DFT results

Formula, System, Method, Remark, Decadic logarithm of the uptake rate ratio r(W(110))/r(Si3N4) at 150 °C
adsorbate-free W(110) against non-crystalline Si3N4 with 4.3 NH2 and 4.3 NH per square nanometre, "initial uptake of tetrakis(tert-butoxo)hafnium after the inhibitor trimethoxy(propyl)silane (100 Pa; a full layer wherever it stays), under 10 Pa of precursor", transition-state theory on optB88-vdW//r²SCAN+rVV10 (no better than guessing on published processes), "r2SCAN+rVV10 missed its lab check on sticking probabilities; first steps on ideal surfaces, not a film's selectivity; one patch of a glass that a learned potential made; the slab has a lower form; this approach missed its lab check on selectivity", -16.6